Simulation summary

C2SnTi3 in P6_3/mmc, #194 (on the lattice of Ti3C2Ge) was studied in LDA (VWN), where its density of states within about 0.4 eV of the Fermi level equals 0.305 states/eV per atom. Within PBE+D3(BJ), TaVSe5 in Pm (+1% biaxial strain in the (001) plane) is found to have a volume of 28.0 Å³/atom.